Computed values

Task: estimate the RPBE on r2SCAN+rVV10 geometries result for a zero-bias junction of FE Hf<sub>0.5</sub>Zr<sub>0.5</sub>O<sub>2</sub>(001) (Pca2_1) with Ta-terminated TaN(111) on both sides (8 cation planes thick, ordered alloy, rock-salt TaN strained to fit the film, abrupt single-domain model, polarization counted from cubic fluorite, with 1/2 O removed for each outermost cation at its top interface) (remark: not checked against measurements; an electrode reconstructed; such voltages were far off in lab checks, mostly with the wrong sign).
Answer: built-in potential difference at zero D field (electron SBH, top minus bottom) -0.43 V

Task: estimate the r²SCAN result for Re<sub>Zr</sub> in ferroelectric orthorhombic ZrO<sub>2</sub>.
Answer: net atomic charge of Re from Bader analysis, defect charge state -5 0.54 e

Q: What does r2SCAN+rVV10 give for an unsupported (101) nanosheet comprising 6 cationic layers of t-Hf<sub>0.5</sub>Zr<sub>0.5</sub>O<sub>2</sub> (P42/nmc) (indexed on a 3.6 × 3.6 × 5.2 Å cell, Hf and Zr in alternate planes, bare, doped with 1 Y for Hf and 1 interstitial H per 45 Å² cell, dopants in the middle layers) (remark: not checked against measurements; the doped film is only metastable)?
A: The mean CN_eff(Y) is 7.7, the average bond length around yttrium is 2.333 angstrom, the average Bader effective charge of Y is 2.26 e, the minimum Y–H distance is 2.96 angstrom and the change in bond vectors far from the dopant atoms (mean) is 0.11 angstrom.

Task: estimate the r2SCAN-D4/SMD//B3LYP-D4 result for the aqueous oxidation of the Si-Si bond of SiH2-SiH2 in the ring SiH2(SiH2)5 (a cluster model of amorphous silicon) by peracetic acid (3 further explicit waters, etchant at 1 mol/L, one-step oxidation) (remark: this method missed its lab check).
Answer: Gibbs free energy barrier at 25 °C (largest rise from the reactants or any preceding minimum) 75.2 kJ/mol and log10 of the pseudo-first-order Eyring rate constant per bond in s⁻¹ at 25 °C and 1 mol/L etchant -0.4

Task: estimate the r²SCAN result for the 11 O atoms (those within 4 Å of the defect) at an O vacancy (charge 0; the missing O was bonded to 2 In and 1 Ga; nearest metals Ga at 1.5 Å, In at 2.4 Å, In at 2.5 Å, Zn at 2.9 Å and Ga at 2.9 Å) in amorphous indium gallium zinc oxide with an atomic ratio of In:Ga:Zn = 2:3:1 (remark: not checked against measurements; a learned potential made the glass).
Answer: average initial-state O 1s core-level binding energy shift relative to the same atoms in the defect-free structure -0.01 eV

Task: estimate the r2SCAN+rVV10 result for the band of the bend of OH bonded to two Hf (the 4th highest in wavenumber of 4 such; one mode per cell) at the reacting site before the step O-H* + O-MoO2Cl* → (O)2MoO2* + HCl (earlier: MoO2Cl2 binds at O-H and loses Cl as HCl) on hydroxylated (-111) face of monoclinic-phase HfO<sub>2</sub> with singly coordinated OH at 2.3 nm⁻² and bridging OH at 2.3 nm⁻² (1.3 nm² cell) (remark: other bonds also changed, which the equation doesn't show; less sure, as it couples to atoms that were held).
Answer: relative weight of the specified vibration in the band 67 %

Q: What does r²SCAN give for La+V co-substituted ZrO<sub>2</sub> with the tetragonal P42/nmc structure (cation-site fractions: 9.38% La, 9.38% V) (stress-free, one quasi-random Zr26La3V3O64 cell) (remark: the same calculation in r2SCAN+rVV10 missed its lab check; the polar phase is strongly distorted; the tetragonal cell is distorted, and is tetragonal only on average)?
A: The E − E_Pca2_1 is -41.0 meV per formula unit.

Task: estimate the r2SCAN+rVV10 result for a C atom (bonded to 2 O and C) of intact adsorbed acetic acid on Cu<sub>2</sub>O(111) (clean surface) (coverage 0.81 per nm²) (remark: another termination may be more stable; the surface is metastable, as it has a lower form; includes a rearrangement of the slab).
Answer: shortest C-O bond distance 1.25 angstrom, d<sub>max</sub>(C–O) 1.29 angstrom, d_C-C 1.49 angstrom and height z (z = 0 at the top heavy atom of the adsorbate-free surface) 2.2 angstrom

Task: estimate the HSE result for Os<sub>Ga</sub> in GaAs (in its lowest form at each charge).
Answer: change in defect formation energy at -1.5% volumetric strain under hydrostatic deformation, charge state 0 -19 meV, change in defect formation energy at +1.5% volumetric strain under hydrostatic deformation, charge state 0 19 meV, formation energy relative to the unstrained crystal at -2% biaxial strain in the (001) plane, most stable orientation, defect charge 0 -114 meV, formation energy relative to the unstrained crystal at +2% biaxial strain in the (001) plane, most stable orientation, defect charge 0 -38 meV, formation enthalpy change of the defect in charge state 0 with uniaxial loading along [110] to -1% strain, preferred orientation -22 meV and formation enthalpy change of the defect in charge state 0 with uniaxial loading along [110] to +1% strain, preferred orientation -39 meV

Q: What does HSE give for Au on C's site in 3C-SiC (F-43m) (charge +1) (remark: rough, as its electronic state depends on the k-points; the force constants are rough)?
A: The on-site force constant of Au along the softest direction is 14.2 eV/Å², the middle eigenvalue of the on-site force-constant matrix of Au is 14.5 eV/Å² and the on-site force constant of Au along the stiffest direction is 21.1 eV/Å².

Task: estimate the rev-vdW-DF2 result for the elementary step CH<sub>3</sub>OH* → CH<sub>2</sub>OH* + H* on CH<sub>2</sub>CHCH<sub>2</sub>-covered Ir(211) with 1.8 preadsorbed CH<sub>2</sub>CHCH<sub>2</sub> per nm² (1.09 nm² cell) (remark: not checked against measurements).
Answer: ΔE of reaction with adsorbates at infinite separation -0.78 eV

Q: What does transition-state theory on RPBE//r2SCAN+rVV10 give for the reaction SiH2Cl2 → SiH2Cl* + Cl* (dissociative adsorption) on bare TiO<sub>2</sub>(101) in the anatase structure (1.16 nm² cell) (remark: r2SCAN+rVV10 missed its lab check on barriers; other bonds change too)?
A: The log10 of the barrier-crossing rate in s⁻¹ per vacant site from the gas phase at 200 °C and 1 Torr is -5.2, the log10 of the barrier-crossing rate in s⁻¹ per vacant site from the gas phase at 300 °C and 1 Torr is -4.0 and the log10 of the barrier-crossing rate in s⁻¹ per vacant site from the gas phase at 400 °C and 1 Torr is -3.2.